BeCdZnSe3(11-20) surface (#156) (thickness t = 7.9 Å) was studied in PBEsol+D3(BJ) (remark: doubtful: it includes the strain energy of another functional's geometry), where its E_surf equals 0.55 J/m2.
alpha-SnS(010) surface (thickness t = 4.0 Å) was studied in GGA-PBE, where its E_surf equals 0.23 J/m2.
ZrPtSi2(100) surface (#31) (thickness t = 8.1 Å) was studied in GGA-PBEsol, where its E_surf equals 1.39 J/m2.
Within PET-OMat-S+D3(BJ) (machine-learned potential), LuNiP(110) surface (#216) (thickness t = 4.1 Å) is found to have an E_surf of 1.60 J/m2.
The (11-20) surface of MgCdS2 (P3m1) (4.1 Å film) was studied in r²SCAN, where its E_surf equals 0.47 J/m2.
beta-TaNO(001) surface (#14) (thickness t = 7.6 Å) was studied in DFT-LDA, where its E_surf equals 2.14 J/m2.
Within GGA-PBEsol, the (10-10) surface of hcp Sr (P63/mmc) (14.5 Å film) is found to have an E_surf of 0.40 J/m2.
The (001) surface of TiSe (Pnma) (12.5 Å film) was studied in r²SCAN, where its E_surf equals 1.13 J/m2.
Within r²SCAN, the (010) surface of ZrTiN2 (Pmmn) (6.6 Å film) (remark: doubtful: it includes the strain energy of another functional's geometry) is found to have an E_surf of 1.40 J/m2.
MnCoP(010) surface (#62) (thickness t = 3.4 Å) was studied in r²SCAN (remark: doubtful: it includes the strain energy of another functional's geometry), where its E_surf equals 2.13 J/m2.
Within EAM (force field), Fe3Co(010) surface (#65) (thickness t = 4.0 Å) is found to have an E_surf of 1.61 J/m2.
Within vdW-DF2, ScInN2(010) surface (#12) (thickness t = 6.5 Å) (remark: doubtful: it includes the strain energy of another functional's geometry) is found to have an E_surf of 1.73 J/m2.
Ta2NbC3(10-10) surface (#164) (thickness t = 11.0 Å) was studied in GGA-PBE, where its E_surf equals 3.25 J/m2.
CaTiO2Te(11-20) surface (#156) (thickness t = 3.7 Å) was studied in r²SCAN (remark: doubtful: it includes the strain energy of another functional's geometry), where its E_surf equals 0.34 J/m2.
hcp Zn(10-11) surface (#194) (thickness t = 8.3 Å) was studied in MS2 (remark: doubtful: it includes the strain energy of another functional's geometry), where its E_surf equals 0.94 J/m2. When Zn (P63/mmc) is measured, the mean surface energy is 0.83 J/m² (at melting point).
Within GGA-PBEsol, HfSiO4(110) surface (#216) (thickness t = 8.7 Å) (remark: doubtful: it includes the strain energy of another functional's geometry) is found to have an E_surf of 1.60 J/m2.